First-principles data

Crystal  Symmetry  System  Functional  Remark  Net p spin on the atom (in its PAW sphere) [electrons]
α-quartz silicon(IV) oxide  -  complex of Si-site Al and Si-site Zr, charge 0, spin 1/2, about C1 symmetry, nucleus: O with 1 Al at 1.80 Å and 1 Zr at 2.03 Å, with the most spin  hybrid DFT (HSE06)  HSE06, which gave the structure, may spread the hole too far  0.571
sapphire (aluminum(III) oxide)  -  complex of Al-site Ca and O-site F, charge +2, spin 1, about C1 symmetry, nucleus: O with 4 Al at 1.88 to 2.15 Å and 1 O at 2.13 Å, with the most spin  hybrid DFT (HSE06)  -  0.414
monoclinic hafnium(IV) oxide  P2₁/c, monoclinic  complex of Hf-site In and an interstitial H atom, charge +1, spin 1/2, about C1 symmetry, nucleus: O with 2 Hf at 2.07 to 2.11 Å and 1 O at 2.32 Å, with the most spin  hybrid DFT (HSE06)  -  0.526
Si2N2O  Cmc21  B on Si's site next to F on O's site, charge -1, spin 1/2, about C1 symmetry, nucleus: N with 3 Si at 1.69 to 1.91 Å, 1.91 Å from the atom with the most spin  hybrid DFT (HSE06)  this charge is never the stable one  0.058
bixbyite diindium trioxide  -  complex of In-site Mg and an interstitial F atom, charge -1, spin 1/2, on the In site with 6 O at a mean 2.18 Å, about C1 symmetry, nucleus: O with 3 In at 2.12 to 2.18 Å and 1 Mg at 2.19 Å, 2.61 Å from the atom with the most spin  hybrid DFT (HSE06)  a lower, rearranged state exists  0.059
β-gallium sesquioxide  -  complex of Ga-site Ca and Ga-site Li, charge 0, spin 1/2, on the Ga site with 4 O at a mean 1.84 Å and the Ga site with 6 O at a mean 2.00 Å, about C1 symmetry, nucleus: O with 1 O at 1.31 Å, 1 Li at 1.92 Å and 1 Ga at 2.00 Å, 1.31 Å from the atom with the most spin  hybrid DFT (HSE06)  -  0.350
monoclinic zirconium(IV) oxide  P2₁/c, monoclinic  complex of Zr-site Al and an interstitial F atom, charge -1, spin 1/2, about C1 symmetry, nucleus: O with 1 O at 2.07 Å and 3 Zr at 2.21 to 2.26 Å, part of the defect and with the most spin  hybrid DFT (HSE06)  this charge is never the stable one  0.530
quartz-type germanium(IV) oxide  -  Ge-site Y, charge +2, spin 3/2, about C1 symmetry, nucleus: O with 1 Ge at 1.83 Å and 1 Y at 2.27 Å, 2.92 Å from the atom with the most spin  hybrid DFT (HSE06)  a lower, rearranged state exists; a state with opposed spins is lower; the ground state is unsure  0.700
wurtzite ZnO  P63mc  Li on Zn's site next to Mg on Zn's site, charge 0, spin 1/2, about Cs symmetry, nucleus: O with 3 Zn at 2.01 to 2.02 Å, with the most spin  hybrid DFT (HSE06)  -  0.602
hexagonal lanthanum sesquioxide  P3̄m1, trigonal  La-site Ni, charge -1, spin 1, about C3v symmetry, nucleus: O with 1 Ni at 2.03 Å and 3 La at 2.41 to 2.48 Å, 2.03 Å from the atom with the most spin, mean of 3 alike  hybrid DFT (HSE06)  -  0.033
wurtzite AlN  P63mc  Li on Al's site next to Zn on Al's site, charge 0, spin 3/2, about Cs symmetry, nucleus: N with 2 Al at 1.86 Å, 1 Li at 1.96 Å and 1 Zn at 2.04 Å, 3.46 Å from the atom with the most spin  hybrid DFT (HSE06)  -  0.472
tetragonal hafnium(IV) silicate  I4₁/amd, tetragonal  complex of a Si-on-Hf antisite defect and a Si-on-Hf antisite defect, charge +2, spin 1, about C1 symmetry, nucleus: O with 1 Si at 1.70 Å and 1 Hf at 2.36 Å, with the most spin  hybrid DFT (HSE06)  -  0.705